Crystal & System & Functional & Remark & C_Q(⁷¹Ga) [MHz] \\
\hline
amorphous InGaZnO4 (cooled at 3 K/ps) & Ga atom (bonded to 5 O; 2.14 Å from the defect) at an O vacancy holding one H (charge +1; as H on metal; the missing O was bonded to 3 Ga; nearest metals Ga at 1.6 Å, Ga at 2.1 Å, Ga at 2.7 Å, Ga at 2.8 Å and In at 3.3 Å) & LAK on r2SCAN geometries & such values missed their lab check; a learned potential made the glass; includes a lasting rearrangement of the glass & -24.1 \\